{"formula": "ZnPtO₂", "sg": "P4̄m2", "case": "temperature: 300", "xc": "Boltzmann equation in r²SCAN", "remark": "without scattering by electrons", "mean lattice thermal conductivity at 300 K by the Boltzmann equation in r2SCAN [W/(m K)]": 29.19, "lattice thermal conductivity in r2SCAN at 300 K in the worst direction [W/(m K)]": 14.27, "ratio of the lattice thermal conductivity in r2SCAN at 300 K in the best direction to that in the worst": 2.6}
{"formula": "BiRhTe", "sg": "P213", "case": "temperature: 600, bands: hse06, carriers: holes, doping: 19", "xc": "perturbation theory (r²SCAN)", "electronic permittivity, as AMSET was given it": 31.9}
{"formula": "W₂Si₃As₃SeS₃", "sg": "R3", "xc": "r²SCAN+D4", "bulk modulus [GPa]": 41}
{"formula": "CsRbCd₂MnTe₄", "sg": "Ima2", "xc": "r²SCAN+rVV10", "bulk modulus [GPa]": 20}